DFT results

PET-OMat-S (machine-learned potential) run on Al9 Mn2 Sr1 in P6/mmm, #191 (remark: doubtful: it relaxed to a cell whose proportions differ from the given one's by over 8%) finished: atomic volume = 18.0 Å^3/atom
PBEsol run on ordered Pd₅Se₀.₅S₃.₅ in P1, #1, -2% [010] uniaxial strain finished: atomic volume = 16.5 Å^3/atom
SevenNet-l3i5 (machine-learned potential) run on Mo1 Ti2 in C2/m, #12 finished: atomic volume = 16.1 Å^3/atom
MS-PBEl run on Cs2 I6 Li1 Y1 in Fm-3m, #225, -1% [110] uniaxial strain finished: atomic volume = 46.2 Å^3/atom